Simulation summary

(2×2) adatom and rest-atom reconstruction of bare Si(111), surface Si atom (bonded to 3 Si, and to Br of the adsorbate; 0.2 Å above the adsorbate-free surface's top heavy atom) beside reacted HBr (split into Br (on Si) and H (on Si)), coverage 0.65 per nm² by PBEsol ΔSCF on r2SCAN+rVV10 geometries (remark: its lab check passed, but had no case like this; the real surface's full reconstruction is left out; other products may be lower) → Si 2p3/2 binding energy (referenced to the vacuum level of the adsorbate-free surface, calibrated to one measured line) 105.06 eV, silicon 2p3/2 core-electron binding energy shift (ΔCEBE) from the same level in the substrate 0.83 eV
non-crystalline SiO2 carrying 4.1 fluorine atoms per nm² of surface, surface Si atom (bonded to 4 O, and to N of the adsorbate; 3.0 Å below the adsorbate-free surface's top heavy atom) beside intact adsorbed (3-aminopropyl)triethoxysilane, coverage 0.69 per nm² by PBEsol ΔSCF on r2SCAN+rVV10 geometries (remark: its lab check passed, but had no case like this; one small patch, and a learned potential made the glass; the surface is metastable, as it has a lower form) → Si 2p3/2 binding energy (referenced to the vacuum level of the adsorbate-free surface, calibrated to one measured line) 108.99 eV, silicon 2p3/2 core-electron binding energy shift (ΔCEBE) from the same level in the substrate -0.26 eV
bare (0001) face of beta-Si3N4, surface Si atom (bonded to 3 N, and to F of the adsorbate; 0.3 Å below the adsorbate-free surface's top heavy atom; one of 3 alike) beside the adsorbed product of the step WF5* → WF4* + F* (earlier: WF6 dissociates at its bond to F), coverage 0.67 per nm² by HSE06 ΔSCF on r2SCAN+rVV10 geometries (remark: its lab check passed, but had no case like this; the surface is metastable, as it has a lower form; the product may have lower forms) → Si 2p3/2 binding energy (referenced to the vacuum level of the adsorbate-free surface, calibrated to one measured line) 108.16 eV, silicon 2p3/2 core-electron binding energy shift (ΔCEBE) from the same level in the substrate 1.35 eV
Si0.5Ge0.5(100)-(2×1) with the dangling bond of every dimer atom saturated by one H, surface Si atom (bonded to 3 Ge, and to Mg of the adsorbate; 0.1 Å above the adsorbate-free surface's top heavy atom) beside the adsorbed product of the step Si-H* + MgCp2 → Si-Mg(C5H5)* + CpH, coverage 0.82 per nm² by PBEsol ΔSCF on r2SCAN+rVV10 geometries (remark: its lab check passed, but had no case like this; one random arrangement of the alloy; the product may have lower forms) → Si 2p3/2 binding energy (referenced to the vacuum level of the adsorbate-free surface, calibrated to one measured line) 103.83 eV, silicon 2p3/2 core-electron binding energy shift (ΔCEBE) from the same level in the substrate -0.26 eV